DFT results

Within DSH, a neutral Mg vacancy (VMg) (5-fold site) in CuMg2TeO6 (P1) (30-atom cell) (remark: doubtful) is found to have a computed widest gap near the Fermi level of 2.674 eV. Ge substituting for Ga (site 1 of 2) in Ga2PbBr6 (R3) (1 in 8) was studied in DD-r²SCANH (remark: doubtful), where its computed widest gap near the Fermi level equals 2.438 eV. Within HSE06+D3(BJ), a neutral F interstitial in Bi2InSb3Te9 (P3m1) (45-atom cell) is found to have a computed widest gap near the Fermi level of 0.287 eV, a computed gap between filled and empty levels of 0.000 eV and a largest spin moment on one atom of 0.221 μB. A F-for-O substitution (FO) in pyrite-type cadmium peroxide (1 in 16) was studied in rSCAN, where its computed widest gap near the Fermi level equals 1.946 eV and its computed gap between filled and empty levels equals 0.000 eV. A P-for-O substitution (PO) (site 2 of 4) in KB2TaO6 (Pmn2_1) (1 in 24) was studied in DD-r²SCANH (remark: doubtful), where its computed widest gap near the Fermi level equals 3.381 eV. CoPtF6 (P-31c) was studied in TASK (remark: doubtful), where its computed widest gap near the Fermi level equals 1.441 eV. Within r²SCAN0, a neutral Cd-on-Sr antisite in Cs2SrCdCl6 (Fm-3m) (40-atom cell) is found to have a computed widest gap near the Fermi level of 5.826 eV and a computed gap between filled and empty levels of 5.826 eV. Within LAK, a neutral Li-on-W antisite (LiW) in FrLiWO4 (francium lithium tungsten oxide) (I-4) (28-atom cell) (remark: doubtful: the cell's symmetry or starting geometry may have kept it from a lower structure) is found to have a computed widest gap near the Fermi level of 1.491 eV and a computed gap between filled and empty levels of 0.305 eV.